Computed values

We ran r2SCAN+rVV10 on rhombohedral Rb4ThPu3Se8 in R-3m and found that its net magnetic moment is 1.00 μB per atom.
We ran r2SCAN on triclinic Ba7Ag(BO3)6 in P-1 and found that its nearest neighbours (B–O) is 1.36 Å, its nearest neighbours (Ag–O) is 2.08 Å and its nearest neighbours (Ba–O) is 2.64 Å.
We ran r2SCAN on Y3In2Ga3O12 garnet and found that its quadrupole coupling size (O) is 3.47 MHz and its highest NQR line (O) is 0.990 MHz.
We ran r2SCAN on monoclinic MgNiIn in P21/m and found that its formation energy is -0.15 eV per atom.
When monoclinic La2CrNpS6 in P21/c is calculated with r2SCAN, the mean Bader basin volume (La) is 21.2 Å³, the mean Bader basin volume (Cr) is 10.0 Å³, the mean Bader basin volume (Np) is 19.7 Å³ and the mean Bader basin volume (S) is 27.0 Å³.
When recoil-free γ-ray resonance absorption by neptunium-237 in monoclinic Tl3Np2VSe6 in C2/m is calculated with r2SCAN+rVV10, the isomer shift against NpAl2 (Np) is 13 mm/s.
We ran r2SCAN on tetragonal In2GaSn in P4/mmm and found that its width of hyperbolic range is 0.00 eV and its mean interband ε2 from 800 to 2500 nm is 54.
When monoclinic Sr2CuTaO6 in C2/m is calculated with r2SCAN, the electron mass (along c) is 0.40 m_e and the electron mass (along b) is 0.54 m_e.
We ran r2SCAN on SrRu2Sn3 in Cmcm and found that its colour CIELAB (L*) is 70, its colour CIELAB (a*) is 5, its colour CIELAB (b*) is 1 and its colour CIELAB (C*) is 5.
When Ni2MnSbO6 in P1 is calculated with r2SCAN+U, the gap slope with pressure is -2.6 meV/GPa, the computed gap slope with log volume is 0.49 eV, the computed least direct gap slope with log volume is -0.10 eV, the log moment slope with log volume is 0.21 and the hydrostatic bulk modulus is 186 GPa.
We ran r2SCAN on orthorhombic MoPd2Pt3 in Cmmm and found that its states at the Fermi level per eV per atom of its element (Mo 4d) is 1.44, its states at the Fermi level per eV per atom of its element (Pd 4d) is 0.55 and its states at the Fermi level per eV per atom of its element (Pt 5d) is 0.55.
We ran r2SCAN on monoclinic La2Ru2Si2B in C2/m and found that its interband ε2 (3 eV) is 14 and its interband ε2 (5 eV) is 8.9.
We ran r2SCAN+U on monoclinic Li2NiMnTi2O8 in C2/m and found that its electron density of states mass is 2.0 m_e, its effective density of conduction states at 300 K is 6.9e+19 per cm³, its distance to the next conduction band of its spin is 0.13 eV, its hole mass is 2.9 m_e, its hole density of states mass is 5.9 m_e and its effective density of valence states at 300 K is 3.6e+20 per cm³.
When triclinic C10H32CoN6O16S2 in P-1 is calculated with r2SCAN+U+rVV10, the energy above hull is 99 meV/atom and the density is 1.75 g/cm³.
When La8MgZn2 in C2/m is calculated with r2SCAN, the plasma frequency is 2.36 eV, the rms Fermi velocity is 2.71 ×10⁵ m/s, the resistivity times mean free path is 25.5 ×10⁻¹⁶ Ω m², the lowest plasma frequency is 2.07 eV, the highest plasma frequency is 2.56 eV and the resistivity times mean free path along best axis is 21.9 ×10⁻¹⁶ Ω m².
We ran r2SCAN on ScNbMo4 in F-43m and found that its states at the Fermi level per eV per atom of its element (Sc 3d) is 0.27, its states at the Fermi level per eV per atom of its element (Nb 4d) is 0.47 and its states at the Fermi level per eV per atom of its element (Mo 4d) is 0.40.
We ran r2SCAN on rhombohedral BaSrCa2In4 in R-3m and found that its plasma frequency is 4.28 eV, its rms Fermi velocity is 6.81 ×10⁵ m/s, its resistivity times mean free path is 19.9 ×10⁻¹⁶ Ω m², its lowest plasma frequency is 4.26 eV, its highest plasma frequency is 4.33 eV and its resistivity times mean free path along best axis is 19.4 ×10⁻¹⁶ Ω m².
When triclinic selenium monosulfide (SeS) in P1 is calculated with r2SCAN+rVV10 shifted to the HSE06 gap, the refractive index at long wavelengths is 2.70, the electronic permittivity is 7.28, the refractive index at 589 nm is 3.02, the birefringence at long wavelengths is 0.681, the birefringence at 589 nm is 0.832 and the onset of direct absorption at 1 per μm is 2.48 eV.
We ran r2SCAN on orthorhombic AgAu5Zn2 in Immm and found that its permittivity at 633 nm (ε1) is -16 and its permittivity at 633 nm (ε2) is 11.
We ran r2SCAN on cubic Rb3IrH6 in Fm-3m and found that its nearest neighbours (Ir–H) is 1.67 Å and its nearest neighbours (Rb–H) is 2.67 Å.
We ran r2SCAN on orthorhombic BaCuGa2Si in Imm2 and found that its nearest neighbours (Cu–Si) is 2.54 Å, its nearest neighbours (Ga–Si) is 2.56 Å, its nearest neighbours (Ga–Ga) is 2.58 Å and its nearest neighbours (Ba–Ga) is 3.36 Å.
We ran r2SCAN on monoclinic Au5In2Al in Cm and found that its plasma frequency is 5.53 eV, its rms Fermi velocity is 8.66 ×10⁵ m/s, its resistivity times mean free path is 14.8 ×10⁻¹⁶ Ω m², its lowest plasma frequency is 5.26 eV, its highest plasma frequency is 5.78 eV and its resistivity times mean free path along best axis is 13.7 ×10⁻¹⁶ Ω m².
We ran r2SCAN on Zr3Mn2Cu in P4/mmm and found that its absorption of a small sphere in water (400 to 700 nm) is 19 μm²/μm³ and its absorption of a small sphere in water (700 to 1350 nm) is 5.9 μm²/μm³.
When hexagonal Zr6SnSb2 in P-62m is calculated with r2SCAN, the unscreened plasma energy of free electrons is 1.65 eV, the lowest plasmon is 16.70 eV, the plasmonic quality −ε1/ε2 at 633 nm is 0.52, the sunlight absorbed by an opaque piece is 44 %, the daylight through a 10 nm film is 37 % and the width of hyperbolic range is 0.00 eV.